First-principles data

When zinc germanium nitride (ZnGeN2) in P3m1 (+1.6% axial strain in the [11-20] direction) is calculated with PET-OMAD-S (machine-learned potential), the strain-induced change in total energy is 1.943 meV atom⁻¹ and the σ (uniaxial, tension positive) is 3.296 GPa.
We ran rigid-ion Morse (force field) on MgZnO2 in Cm (+3% uniaxial strain along [001]) and found that its strain-induced change in total energy is 3.421 meV atom⁻¹ and its σ (uniaxial, tension positive) is 3.166 GPa.